First-principles data

Task: estimate the DFT (r2SCAN) result for Hf3In4 (P4/mbm).
Answer: electric field gradient (EFG) Vzz at indium nuclei -16.4 ×10²¹ V/m², In-site field-gradient asymmetry parameter 0.22, magnitude of CQ(In) 306 MHz and max. NQR freq. (In) 50.9 MHz